Simulation summary

## Hf3VSe6Te2 (Pm)
r2SCAN meta-GGA results
density of states within about 0.4 eV of the Fermi level: 0.324 states/eV per atom
spin polarisation near the Fermi level: 52.93 %
largest spin moment on one atom: 1.656 μB

## tetragonal MnW₂B₂ (No. 127)
r2SCAN meta-GGA results
remark: not the ground state
density of states within about 0.4 eV of the Fermi level: 0.336 states/eV per atom
spin polarisation near the Fermi level: -7.43 %
largest spin moment on one atom: 2.580 μB

## cubic NiTa₃ (No. 223), Sc_Ta defect, 1 in 24
BEEF-vdW results
density of states within about 0.4 eV of the Fermi level: 0.933 states/eV per atom

## cubic cadmium selenide (No. 225), Gd_Cd defect, 1 in 16
r2SCAN meta-GGA results
density of states within about 0.4 eV of the Fermi level: 0.067 states/eV per atom
spin polarisation near the Fermi level: -3.26 %
net spin moment of the cell: 7.008 μB
largest spin moment on one atom: 6.760 μB

## trigonal AlAuLu (No. 157)
r2SCAN meta-GGA results
density of states within about 0.4 eV of the Fermi level: 0.454 states/eV per atom

## rhombohedral NbTaTi₂C₃ (No. 160), V_Ta⁰ defect, 28-atom cell
r²SCAN+SOC results
density of states within about 0.4 eV of the Fermi level: 0.486 states/eV per atom

## BaCa3Pd (Pm-3m), neutral B interstitial, 40-atom cell
HSE06 hybrid DFT results
density of states within about 0.4 eV of the Fermi level: 0.727 states/eV per atom

## Mn2Ge (P63/mmc), Zn substituting for Ge, 1 in 12
GGA-PBEsol results
density of states within about 0.4 eV of the Fermi level: 0.971 states/eV per atom
spin polarisation near the Fermi level: -7.77 %
net spin moment of the cell: 49.6 μB
largest spin moment on one atom: 2.333 μB

## orthorhombic SnCo₂La₅ (No. 69), Fe_Co defect, 1 in 8
GGA-PBEsol results
density of states within about 0.4 eV of the Fermi level: 1.010 states/eV per atom

## Mn3Ir (Pm-3m), neutral Mn vacancy, 32-atom cell
GGA-PBEsol results
remark: doubtful
density of states within about 0.4 eV of the Fermi level: 1.038 states/eV per atom
spin polarisation near the Fermi level: 3.49 %
net spin moment of the cell: 11.5 μB
largest spin moment on one atom: 2.134 μB

## fcc copper, Be_Cu defect, 3.7% Be
SOGGA results
remark: doubtful
density of states within about 0.4 eV of the Fermi level: 0.274 states/eV per atom

## D019 WCo3 (P63/mmc)
SCAN+rVV10 results
density of states within about 0.4 eV of the Fermi level: 0.571 states/eV per atom
spin polarisation near the Fermi level: 3.04 %
largest spin moment on one atom: 0.692 μB

## trigonal SnAl₃IrY₃Ge (No. 143), Ge_Al⁰ defect, 27-atom cell
GGA-PBEsol results
density of states within about 0.4 eV of the Fermi level: 0.337 states/eV per atom

## tetragonal AuPt₂Sc₃ (No. 123), Pt_Au⁰ defect, 24-atom cell
HSE06 hybrid DFT results
density of states within about 0.4 eV of the Fermi level: 0.448 states/eV per atom

## rhombohedral Ni₃IrY₂ (No. 166), Ni_Y⁰ defect, 24-atom cell
HSE06 hybrid DFT results
density of states within about 0.4 eV of the Fermi level: 0.608 states/eV per atom

## anti-rutile dititanium nitride
OFR2 results
density of states within about 0.4 eV of the Fermi level: 0.497 states/eV per atom